[r²SCAN] CaCu3Se3 (R-3), (10-11) surface: surface energy = 0.42 J/m2